DFT results

formula, symmetry, method, absorption cross section per unit volume of a small sphere in water from 400 to 700 nm [μm²/μm³], absorption cross section per unit volume of a small sphere in water from 700 to 1350 nm [μm²/μm³]
Zr4BN2, Cmcm, r2SCAN, 17, 5.2